DFT results

DFT-PBEsol gives Rh₃₅Al₆₅ in the amorphous state (melt-quenched) (remark: a learned potential made the glass) a dens. of 6.02 g/cm3. r2SCAN+rVV10 gives polar orthorhombic (Pca21) Hf0.5Zr0.5O2 with Al on 12.5% of the cation sites and F on 6.25% of the anion sites (stress-free, one quasi-random Hf14Zr14Al4O60F4 cell) (remark: a more distorted form of the stress-free polar phase is lower) a mass density ρ of 7.685 g/cm3 and an effective frequency of the polar lattice vibrations of 287 cm^-1. DFT-PBEsol predicts that W₃₆Si₅₄N₁₀ in the amorphous state (melt-quenched) (remark: a learned potential made the glass) has a dens. of 9.66 g/cm3. DFT-PBEsol gives randomly distributed substitutional Si on Sc sites in ScSi (scandium monosilicide) in No. 63 (6.2 per 100 lattice sites, or 12% of the Sc sites) (remark: many defects may have changed form on relaxing) a ρ_calc of 3.35 g/cm3 and a volume change relative to the perfect crystal with the same number of lattice sites (uncertainty at least 0.5 percentage points) of -0.4 %. r2SCAN+rVV10 predicts that polar orthorhombic (space group No. 29) ZrO₂ co-substituted with La (6.25% of cation sites) and Al (6.25% of cation sites) plus compensating O-site vacancies (3.12% of O sites) (stress-free, one quasi-random Zr28La2Al2O62 cell) (remark: the polar phase is strongly distorted) has a mass density ρ of 5.842 g/cm3 and an effective frequency of the polar lattice vibrations of 249 cm^-1. r2SCAN+rVV10 predicts that polar orthorhombic (Pca21) Hf₀.₅Zr₀.₅O₂ with Ti on 12.5% of the cation sites (stress-free, one quasi-random Hf14Zr14Ti4O64 cell) has a mass density ρ of 7.864 g/cm3 and an effective frequency of the polar lattice vibrations of 287 cm^-1. r2SCAN+rVV10 gives wurtzite GaN co-doped with Ca (25% of cation sites) and Si (25% of cation sites) (stress-free, one quasi-random Ga24Ca12Si12N48 cell) a mass density ρ of 4.545 g/cm3, an effective polar phonon frequency perpendicular to c of 498 cm^-1 and an effective polar phonon frequency parallel to c of 475 cm^-1. rev-vdW-DF2 gives solid Ga(C13H20N2O2)Cl (C13H20N2O2 has SMILES CC([O-])=CC(C)=NCCCN=C(C)C=C(C)[O-]) (molecular crystal, space group P-1, 2 formula units per primitive cell) a D_calc of 1.576 g/cm3. r2SCAN+rVV10 gives Mn-doped, O-deficient tetragonal ZrO₂ (P42/nmc) with Mn on 6.25% of cation sites and compensating vacancies on 3.12% of O sites (stress-free, one quasi-random Zr30Mn2O62 cell) a mass density ρ of 5.959 g/cm3 and an effective frequency of the polar lattice vibrations of 226 cm^-1. DFT-PBEsol predicts that a random distribution of interstitial oxygen in Al (aluminum) in No. 225 (5.8 per 100 lattice sites) has a ρ_calc of 2.78 g/cm3 and a volume change relative to the perfect crystal with the same number of lattice sites (uncertainty at least 0.5 percentage points) of 2.8 %. rev-vdW-DF2 predicts that solid Fe(C4H6)(CO)3 (C4H6 has SMILES C=CC=C) (molecular crystal, space group P212121) has a D_calc of 1.705 g/cm3, a shortest lattice parameter of 6.130 angstrom, a second-longest unit-cell edge of 10.817 angstrom, a maximum cell length of 11.397 angstrom and a frequency of the lowest optical mode at the Γ point of 25 cm^-1. r2SCAN+rVV10 predicts that monoclinic (P21/c) Hf0.5Zr0.5O2 with Gd on 6.25% of the cation sites and F on 3.12% of the anion sites (stress-free, one quasi-random Hf15Zr15Gd2O62F2 cell) has a mass density ρ of 7.953 g/cm3 and an effective frequency of the polar lattice vibrations of 341 cm^-1. rev-vdW-DF2 gives solid Cu(C5H2F7N2)2 (C5H2F7N2 has SMILES N=C(C(F)=C([NH-])C(F)(F)F)C(F)(F)F) (molecular crystal, space group P21/c, 4 formula units per primitive cell) a D_calc of 2.182 g/cm3 and a length of the unique-axis lattice vector of 12.872 angstrom. rev-vdW-DF2 gives solid Os(tfac)2(CO)2 (molecular crystal, space group P-1, 2 formula units per primitive cell, hypothetical packing copied from the Ru analogue, an ordered model of a disordered crystal) a D_calc of 2.315 g/cm3. DFT-PBEsol predicts that randomly distributed substitutional Pd on Si sites in PdSi (palladium monosilicide) in No. 62 (6.2 per 100 lattice sites, or 12% of the Si sites) (remark: a cell changed shape, which a film might not allow) has a ρ_calc of 8.26 g/cm3 and a volume change relative to the perfect crystal with the same number of lattice sites (uncertainty at least 0.5 percentage points) of -0.2 %. r2SCAN+rVV10 predicts that tetragonal (P42/nmc) ZrO₂ co-doped with 12.5 at.% Sc and 12.5 at.% Nb (cation basis) (stress-free, one quasi-random Zr24Sc4Nb4O64 cell) has a mass density ρ of 5.870 g/cm3 and an effective frequency of the polar lattice vibrations of 218 cm^-1.